Computed values

Ag_3 cluster on W(110) with a 1/2 ML (2×1) O overlayer in threefold hollows, minimum-energy surface-parallel geometry by r²SCAN+rVV10 -> shortest Ag-Ag distance within the cluster 2.78 Å, shortest distance to a surface W atom 2.79 Å, net Bader charge on the cluster -0.14 e, net Hirshfeld spin moment on the cluster 0.0 μB, adhesion energy against the free cluster frozen in this shape (positive if bound) 5.47 eV